DFT results

1. Ba2ZnFe2F14 (Pc): r2SCAN+U N$_{V}$ (300 K) 7.5e+20 cm^-3, spacing between the uppermost valence band and the next one of like spin 0.00 eV, energy offset to the valence-band maximum of the other spin channel 0.55 eV
2. In$_{2}$CrSnBr$_{6}$ (P$\bar{1}$): r2SCAN+U+rVV10 N$_{V}$ (300 K) 2.2e+20 cm^-3, spacing between the uppermost valence band and the next one of like spin 0.05 eV, energy offset to the valence-band maximum of the other spin channel 0.32 eV
3. InMo$_{4}$S$_{8}$ (F$\bar{4}$3m): r2SCAN N$_{V}$ (300 K) 8.7e+20 cm^-3, spacing between the uppermost valence band and the next one of like spin 0.02 eV, energy offset to the valence-band maximum of the other spin channel 0.05 eV